DFT results

crystal & symmetry & system & method & remark & result \\
\hline
hexagonal tungsten carbide & No. 187 & - & PW91 & - & electronic DOS in a window of about ±0.2 eV centered on the Fermi energy 0.147 states/eV per atom \\
AuAg3 & R-3m & (11-20) surface, 4.3 Å film & DFT-LDA & doubtful & electronic DOS in a window of about ±0.2 eV centered on the Fermi energy 0.429 states/eV per atom \\
trigonal barium disilicide & No. 164 & (11$\bar{2}$0) slab, 10.1 Å slab & DFT (PBEsol) & - & electronic DOS in a window of about ±0.2 eV centered on the Fermi energy 0.327 states/eV per atom \\
Sn2Si3C2Ge3 & R3m & (11-20) surface, 5.6 Å film & DFT-LDA & - & electronic DOS in a window of about ±0.2 eV centered on the Fermi energy 0.372 states/eV per atom \\
TiSnS4 & C2/m & - & DFT-LDA & - & electronic DOS in a window of about ±0.2 eV centered on the Fermi energy 0.199 states/eV per atom \\
orthorhombic Rh$_3$Te$_2$ & No. 63 & - & DFT (PBEsol) & - & electronic DOS in a window of about ±0.2 eV centered on the Fermi energy 0.641 states/eV per atom \\
NiAuSn8 & C222 & (010) surface, 17.1 Å film & DFT (PBEsol) & - & electronic DOS in a window of about ±0.2 eV centered on the Fermi energy 0.429 states/eV per atom \\
Rh (rhodium) & - & (311) slab, 6.8 Å slab & r2SCAN+rVV10 & - & electronic DOS in a window of about ±0.2 eV centered on the Fermi energy 1.563 states/eV per atom \\
rhombohedral ZrTaC$_2$ & No. 166 & (10$\bar{1}$0) slab, 3.7 Å slab & DFT (PBE) & - & electronic DOS in a window of about ±0.2 eV centered on the Fermi energy 0.353 states/eV per atom \\
orthorhombic TiVSi$_4$ & No. 38 & (010) slab, 3.5 Å slab & PW91 & - & electronic DOS in a window of about ±0.2 eV centered on the Fermi energy 1.210 states/eV per atom \\
hexagonal MoN (molybdenum mononitride) & No. 194 & (10$\bar{1}$0) slab, 9.9 Å slab & DFT (PBE) & - & electronic DOS in a window of about ±0.2 eV centered on the Fermi energy 0.523 states/eV per atom \\
HfZrH4 & C2/m & (010) surface, 7.0 Å film & r2SCAN+rVV10 & - & electronic DOS in a window of about ±0.2 eV centered on the Fermi energy 0.329 states/eV per atom \\
hcp Mg & P63/mmc & - & DFT-LDA & doubtful: the k-mesh, or the interpolation on it, may be too coarse & electronic DOS in a window of about ±0.2 eV centered on the Fermi energy 0.431 states/eV per atom \\
Au (gold) & - & (001) slab, 6.2 Å slab & DFT (PBE) & - & electronic DOS in a window of about ±0.2 eV centered on the Fermi energy 0.308 states/eV per atom \\
3R-niobium diselenide & - & nanosheet, N = 4 layers & DFT-LDA & - & electronic DOS in a window of about ±0.2 eV centered on the Fermi energy 0.868 states/eV per atom \\
C49 TiSi2 & Cmcm & (001) surface, 5.3 Å film & DFT (PBEsol) & - & electronic DOS in a window of about ±0.2 eV centered on the Fermi energy 0.513 states/eV per atom \\
orthorhombic PtAgCu$_2$ & No. 25 & - & WC & - & electronic DOS in a window of about ±0.2 eV centered on the Fermi energy 0.353 states/eV per atom; Fermi velocity averaged over the Fermi surface 6.926 10⁵ m/s \\
monoclinic MoP$_4$ (molybdenum tetraphosphide) & No. 15 & - & DFT-LDA & - & electronic DOS in a window of about ±0.2 eV centered on the Fermi energy 0.087 states/eV per atom \\
Ru (ruthenium) & - & (0001)-oriented film, film thickness ~9 Å & DFT (PBEsol) & - & electronic DOS in a window of about ±0.2 eV centered on the Fermi energy 1.217 states/eV per atom \\
monoclinic Ti$_2$W$_3$ & No. 12 & - & DFT (PBE) & - & electronic DOS in a window of about ±0.2 eV centered on the Fermi energy 1.091 states/eV per atom \\
rhombohedral InNbSi$_2$ & No. 160 & - & DFT (PBE) & - & electronic DOS in a window of about ±0.2 eV centered on the Fermi energy 0.440 states/eV per atom; Fermi velocity averaged over the Fermi surface 4.546 10⁵ m/s \\
orthorhombic CoCuSi$_2$ & No. 31 & (010) slab, 15.5 Å slab & DFT (PBEsol) & - & electronic DOS in a window of about ±0.2 eV centered on the Fermi energy 0.406 states/eV per atom \\
tetragonal PtNiGeSi & No. 99 & (110) slab, 4.8 Å slab & DFT (PBE) & - & electronic DOS in a window of about ±0.2 eV centered on the Fermi energy 0.275 states/eV per atom \\
VFe & Pm-3m & (110) surface, 6.1 Å film & DFT (PBE) & - & electronic DOS in a window of about ±0.2 eV centered on the Fermi energy 1.023 states/eV per atom \\
NbO2 & P63/mmc & sheet, 2 layers & DFT (r2SCAN) & - & electronic DOS in a window of about ±0.2 eV centered on the Fermi energy 0.749 states/eV per atom \\
cubic Ti (titanium) & No. 225 & (001) slab, 10.1 Å slab & DFT (PBE) & - & electronic DOS in a window of about ±0.2 eV centered on the Fermi energy 1.921 states/eV per atom \\
B1 tantalum carbide & - & (001) slab, 17.9 Å slab & DFT (PBE) & - & electronic DOS in a window of about ±0.2 eV centered on the Fermi energy 0.331 states/eV per atom \\
B1 thorium monoantimonide & - & (001) slab, 12.6 Å slab & DFT (r2SCAN) & - & electronic DOS in a window of about ±0.2 eV centered on the Fermi energy 0.752 states/eV per atom \\
Ti2MoSi6 & C222 & (001) surface, 6.5 Å film & DFT (PBE) & - & electronic DOS in a window of about ±0.2 eV centered on the Fermi energy 0.893 states/eV per atom \\
BaSn5 & P6/mmm & (11-20) surface, 8.0 Å film & DFT (PBEsol) & doubtful & electronic DOS in a window of about ±0.2 eV centered on the Fermi energy 0.693 states/eV per atom \\
monoclinic InSn & No. 12 & (010) slab, 9.9 Å slab & optB88-vdW & doubtful: the k-mesh, or the interpolation on it, may be too coarse & electronic DOS in a window of about ±0.2 eV centered on the Fermi energy 0.452 states/eV per atom \\
zinc-blende iron mononitride & No. 216 & (110) slab, 4.4 Å slab & DFT (PBEsol) & doubtful & electronic DOS in a window of about ±0.2 eV centered on the Fermi energy 0.811 states/eV per atom \\